Task: estimate the r²SCAN result for HfInO6Ru [P42nm].
Answer: magnitude of m_s(Ru) with SOC 1.59 Bohr magnetons

Q: What does r2SCAN+U give for F6MoSrTl [P-31c]?
A: The EFG tensor eigenvalue V_zz for Tl is 1.34 ×10²¹ V/m², the η of the EFG at Tl is 0.00, the EFG tensor eigenvalue V_zz for Sr is 8.02 ×10²¹ V/m², the η of the EFG at Sr is 0.00, the Sr NQCC (absolute value) is 59.1 MHz and the max. NQR freq. (Sr) is 9.85 MHz.

Q: What does r²SCAN give for Ca4NRh [C2/c]?
A: The calculated energy gap is 0.0 eV.

Task: estimate the r²SCAN result for Ag2SrZn2 [I4/mmm].
Answer: unscreened plasma frequency 5.75 eV, rms electron group velocity at E_F 7.80 ×10⁵ m/s, interconnect figure of merit ρλ 12.6 ×10⁻¹⁶ Ω m², smallest principal plasma frequency 5.24 eV, maximum plasma frequency 5.99 eV and product of bulk resistivity and mean free path (ρ_0λ) along the optimal axis 11.3 ×10⁻¹⁶ Ω m²